K3InO3 (P-1)
functional: r2SCAN
effective mass of holes at an angle of 14° to [1$\bar{1}$1]: 14 m0
effective mass of holes at an angle of 14° to [111]: 37 m0
effective mass of holes at an angle of 19° to [11$\bar{1}$]: 42 m0

Rb$_3$MnSc$_2$S$_6$ (C2/m)
functional: r2SCAN
m*$_h$,a: 3.8 m0
hole effective mass along the b axis: 19 m0

Ba$_5$Ta$_2$O$_{10}$ (Cmc2$_1$)
functional: r2SCAN
c-axis hole mass m$_h$,c: 10 m0

Ba$_2$ThPuS$_6$ (P2$_1$/c)
functional: r2SCAN+rVV10
hole effective mass along the b axis: 2.0 m0
hole effective mass at 8° from the a axis: 3.5 m0
hole effective mass at 8° from the normal to the ab plane: 4.5 m0

SrCu$_2$F$_8$ (I$\bar{4}$)
functional: r2SCAN
c-axis hole mass m$_h$,c: 28 m0

Ac$_4$NiAl$_3$O$_{12}$ (I4/mmm)
functional: r2SCAN+U
hole effective mass in the ab plane: 5.3 m0
c-axis hole mass m$_h$,c: 1.2 m0

potassium tetrafluoroferrate(III) (Cmcm)
functional: r2SCAN+U
m*$_h$,a: 2.8 m0
hole effective mass along the b axis: 5.6 m0
c-axis hole mass m$_h$,c: 9.7 m0

PbGa$_2$I$_2$Br$_2$ (C2/m)
functional: r2SCAN+rVV10
valence-band hole effective mass at an angle of 3° to c: 0.63 m0
hole effective mass along the b axis: 0.87 m0
effective mass of holes at 3° to the bc-plane normal: 1.5 m0